First-principles data

At the HSE06 hybrid DFT level, Ir4Pt2NiRhAl4 (I4mm) shows a transverse speed of sound in a polycrystal of 2.566 km/s and an elastic Debye temperature of 359.2 K. According to GGA-PBEsol, ordered Cs0.5K0.5LiSnS2 (Cm, monoclinic) has a transverse speed of sound in a polycrystal of 1.608 km/s and an elastic Debye temperature of 177.9 K. According to DFT-LDA, ordered Ba0.5Sr0.5WO4 (I-4, tetragonal) has a transverse speed of sound in a polycrystal of 2.118 km/s and an elastic Debye temperature of 287.5 K. At the PET-OMat-S (machine-learned potential) level, Mg2Zn2S2SeTe (Pm) shows a transverse speed of sound in a polycrystal of 2.310 km/s and an elastic Debye temperature of 264.1 K. At the GGA-PBEsol level, ZnHgBeTe3 (Imm2, orthorhombic) shows a transverse speed of sound in a polycrystal of 1.867 km/s and an elastic Debye temperature of 205.0 K. According to r2SCAN meta-GGA, SnHf5Se12 (F222, orthorhombic) has a transverse speed of sound in a polycrystal of 1.889 km/s and an elastic Debye temperature of 210.3 K. According to HSE06 hybrid DFT, TiTaCoAl5 (P4/mmm) (remark: not the ground state) has a transverse speed of sound in a polycrystal of 3.930 km/s and an elastic Debye temperature of 518.8 K. At the GGA-PBEsol level, AlGaNP (P222_1, orthorhombic) shows a transverse speed of sound in a polycrystal of 4.018 km/s and an elastic Debye temperature of 539.4 K. At the PET-OMAD-S (machine-learned potential) level, Cu2Au2Ag (C2/m, monoclinic) shows a transverse speed of sound in a polycrystal of 1.488 km/s and an elastic Debye temperature of 204.4 K. According to GGA-PBEsol, Cs4SiGeS6 (Cm) has a transverse speed of sound in a polycrystal of 1.387 km/s and an elastic Debye temperature of 144.3 K. According to SevenNet-l3i5 (machine-learned potential), AlIn3AsBi3 (Pmm2, orthorhombic) has a transverse speed of sound in a polycrystal of 1.388 km/s and an elastic Debye temperature of 141.4 K. According to PET-MAD-S 1.6 (machine-learned potential), BaTaNbF6 (P312) has a transverse speed of sound in a polycrystal of 2.108 km/s and an elastic Debye temperature of 284.9 K. At the GGA-PBEsol level, AlGa2AsS3 (Cm, monoclinic) shows a transverse speed of sound in a polycrystal of 2.632 km/s and an elastic Debye temperature of 309.5 K. At the MACE-MPA-0 (machine-learned potential) level, Cu3SrBa2O6 (C2/m, monoclinic) shows a transverse speed of sound in a polycrystal of 3.068 km/s and an elastic Debye temperature of 412.1 K. At the SevenNet-0 (machine-learned potential) level, ordered Ca2SnSe0.5S3.5 (Pm, monoclinic) shows a transverse speed of sound in a polycrystal of 2.502 km/s and an elastic Debye temperature of 289.3 K. According to EAM (force field), Co4Ni2Pt3 (C2/m) has a transverse speed of sound in a polycrystal of 2.019 km/s and an elastic Debye temperature of 293.4 K. At the GGA-PBEsol level, ordered Cd0.75Hg0.25S0.25Se0.5Te0.25 (Cm, monoclinic) shows a transverse speed of sound in a polycrystal of 1.572 km/s and an elastic Debye temperature of 172.1 K. According to PET-OMat-S (machine-learned potential), ordered CaPdRuSi1.5Ge0.5 (C2, monoclinic) has a transverse speed of sound in a polycrystal of 3.183 km/s and an elastic Debye temperature of 405.5 K. At the r2SCAN meta-GGA level, PbMn3 (P4mm, tetragonal) shows a transverse speed of sound in a polycrystal of 2.089 km/s and an elastic Debye temperature of 263.5 K. According to GGA-PBEsol, MnNb2Ti (Immm, orthorhombic) has a transverse speed of sound in a polycrystal of 2.810 km/s and an elastic Debye temperature of 378.9 K. According to PET-OMat-S (machine-learned potential), GaAlNAs (Pmc2_1, orthorhombic) has a transverse speed of sound in a polycrystal of 3.567 km/s and an elastic Debye temperature of 463.9 K. At the MACE-MPA-0 (machine-learned potential) level, Rh4YLa3 (Cm, monoclinic) shows a transverse speed of sound in a polycrystal of 1.606 km/s and an elastic Debye temperature of 188.7 K. According to HISS, IrCdRbBrCl5 (P1, triclinic) has a transverse speed of sound in a polycrystal of 1.370 km/s and an elastic Debye temperature of 146.1 K. At the GGA-PBEsol level, HfY2N (Immm, orthorhombic) shows a transverse speed of sound in a polycrystal of 2.545 km/s and an elastic Debye temperature of 304.2 K.